DFT results

## triclinic yttrium titanium nickel oxide (Y4Ti3NiO12) (space group P-1)
SevenNet-0 (machine-learned potential) results
remark: not the ground state
bulk elastic modulus: 164 GPa

## SnGe2CSi8 (space group P1)
r2SCAN results
ΔH_mix relative to SnGeSi4 (P-1) and GeCSi4 (P-1): 107.5 meV atom⁻¹

## WMoTe4 (space group Cm), sheet, 3 layers
r²SCAN+rVV10 results
remark: doubtful
ionization potential: 4.99 eV

## LiCo6P4 (space group P-6m2)
PBE results
density of states N(E) averaged over approximately E_F ± 0.4 eV: 0.595 states/eV per atom

## CuInSe2 (space group R3m), (11-20) surface, 6.1 Å film
PBEsol results
mean NN distance: 2.412 angstrom
film thickness measured between the outermost atomic centers: 4.519 angstrom
shortest interatomic distance: 2.313 angstrom

## In2Ga2AlAs5 (space group R3m), (11-20) surface, 4.1 Å film
PBEsol results
electron affinity χ: 3.71 eV

## B2 CoHf (space group Pm-3m), (110)-oriented surface, 13.2 Å thick layer
PBEsol results
remark: not the ground state
vacuum work function: 4.06 eV

## Na6AuCuO4 (space group Cmmm)
PBE results
volume: 18.0 Å³/atom

## monoclinic magnesium zinc oxide (MgZnO2) (space group C2/m)
rigid-ion Morse (force field) results
volume: 9.3 Å³/atom

## orthorhombic GeSi3 (space group Amm2), neutral missing Si atom (v_Si) (next to 4 Si), biaxial ε_∥ = +0.75% on (11-20), 32 atoms/cell
LDA results
computed occupied-unoccupied gap: 0.000 eV

## TaSe2, sheet
PBEsol results
remark: doubtful
density of states N(E) averaged over approximately E_F ± 0.4 eV: 0.646 states/eV per atom

## TaSiC2 (space group P63mc)
PBEsol results
density of states N(E) averaged over approximately E_F ± 0.4 eV: 0.341 states/eV per atom

## FeCo2 (space group P-3m1)
PBEsol results
density of states N(E) averaged over approximately E_F ± 0.4 eV: 1.207 states/eV per atom
spin polarization near E_F: -36.27 %
maximum site-projected spin moment: 2.275 Bohr magnetons

## HfSnS3Se (space group Cm)
PBE results
remark: doubtful
density of states N(E) averaged over approximately E_F ± 0.2 eV: 0.102 states/eV per atom

## orthorhombic SnCaSr5GeO2 (space group Amm2)
PBEsol results
computed E_gap: 0.00 eV

## BiSbSeTe2, Sn incorporated on the Sb sublattice (Sn_Sb) in a sheet, substituted fraction x = 1/4
LAK results
remark: doubtful: it includes the strain energy of another functional's geometry
substitutional energy: 0.05 eV

## antifluorite Na2S, (111)-oriented surface, 15.1 Å thick layer
PBE results
remark: doubtful: it includes the strain energy of another functional's geometry
surface energy per unit area: 0.24 J m⁻²

## tetragonal lanthanum platinum silicide (LaPt2Si2) (space group P4/nmm), Ge incorporated on the Si sublattice (Ge_Si) (4-fold site), 12.5% Ge substitution
PBE results
cell length a: 4.348 angstrom
cell length c: 9.863 angstrom
mean dopant-site bond length (CN = 4): 2.530 angstrom
change in average atomic volume: 0.924 %

## FeCoPtPdNi8 (space group Pm)
EAM (force field) results
volume: 11.5 Å³/atom

## Pb3BiSb5Te12, sheet
r2SCAN results
remark: doubtful: the cell and its end members may not have kept one structure
mixing energy relative to isostructural PbBi2Te4 and PbSb2Te4 sheets: -0.341 meV atom⁻¹

## monoclinic GeSi4C (space group Cm), B incorporated on the C sublattice (B_C), substituted fraction x = 1/6
PBE results
density of states N(E) averaged over approximately E_F ± 0.4 eV: 0.083 states/eV per atom

## hexagonal Zr-Cu-Pb compound Zr3Cu4Pb2 (space group P-62m)
PBE results
remark: doubtful: it includes the strain energy of another functional's geometry
formation enthalpy: -0.08 eV/atom

## thortveitite (Sc2Si2O7), (110)-oriented surface, 5.1 Å thick layer
r2SCAN results
ionization potential: 7.31 eV

## orthorhombic CrOCl (space group Pmmn)
PBEsol+U results
magnetization M: 1.00 μ_B/atom